Calculated properties

LiIrPd<sub>3</sub>CdZn<sub>2</sub> (Cmme, #67) | r²SCAN | magnetization M 0.00 Bohr magnetons per atom
alpha-GeSe (Pnma) | HSE06+D3 | magnetization M 0.00 Bohr magnetons per atom
Pt4Cu3Sb (I4/mmm) | r²SCAN | magnetization M 0.00 Bohr magnetons per atom
Sc3Ir (Pnma) | r²SCAN | magnetization M 0.00 Bohr magnetons per atom
Ta<sub>2</sub>CdC (R-3m, #166) | GGA-PBEsol | magnetization M 0.00 Bohr magnetons per atom
IrPS (P213) | HSE | magnetization M 0.00 Bohr magnetons per atom
LaCuO2 (R-3m) | optB86b-vdW | magnetization M 0.00 Bohr magnetons per atom
CsRh4Ge3 (R-3m) | r2SCAN+rVV10 | magnetization M 0.00 Bohr magnetons per atom
TaVSi (Pnma) | r²SCAN | magnetization M 0.00 Bohr magnetons per atom
InV<sub>5</sub>O<sub>8</sub> (C2/m, #12) | r²SCAN | magnetization M 0.00 Bohr magnetons per atom
ScZr2NbN4 (P63/mmc) | r²SCAN | magnetization M 0.00 Bohr magnetons per atom
In2GeI8 (C2/m) | r2SCAN+rVV10 | magnetization M 0.00 Bohr magnetons per atom
SbO(AsO<sub>4</sub>) (P2<sub>1</sub>2<sub>1</sub>2<sub>1</sub>, #19) | r2SCAN+D4 | magnetization M 0.00 Bohr magnetons per atom
Ag<sub>11</sub>MnGeAs<sub>3</sub>Se<sub>16</sub> (Cm, #8) | r2SCAN+rVV10 (remark: the magnetic order is undecided) | magnetization M 0.16 Bohr magnetons per atom
MgLi2SiTe3Se (Pc, no. 7) | r²SCAN | magnetization M 0.00 Bohr magnetons per atom
Na<sub>2</sub>Pd<sub>5</sub>AlI<sub>2</sub>Cl<sub>2</sub> (I4/mmm, #139) | r2SCAN+rVV10 (remark: the magnetic order is undecided) | magnetization M 0.09 Bohr magnetons per atom
Co<sub>47</sub>RuSi<sub>23</sub>B (Pm, #6) | r²SCAN | magnetization M 0.53 Bohr magnetons per atom
CsRbWMo<sub>2</sub>Tc<sub>3</sub>Sb<sub>3</sub>Se<sub>3</sub> (P2<sub>1</sub>/m, #11) | r2SCAN+rVV10 (remark: the magnetic order is undecided) | magnetization M 0.03 Bohr magnetons per atom
Na<sub>2</sub>Be<sub>5</sub>O<sub>6</sub> (P-4m2, #115) | r²SCAN | magnetization M 0.00 Bohr magnetons per atom
HgZn15Si16N32 (P1) | r2SCANh | magnetization M 0.00 Bohr magnetons per atom
PtGe (platinum monogermanide) (P6<sub>3</sub>/mmc, #194) | r²SCAN | magnetization M 0.00 Bohr magnetons per atom
sulvanite-type Cu3TaSe4 (P-43m) | r²SCAN | magnetization M 0.00 Bohr magnetons per atom
LaMn3(SeO2F)(SeO3)7 (P1) | HSE (remark: the magnetic order is undecided) | magnetization M 0.08 Bohr magnetons per atom
Ba<sub>4</sub>N<sub>2</sub>Cl (R-3m, #166) | r2SCAN+rVV10 | magnetization M 0.00 Bohr magnetons per atom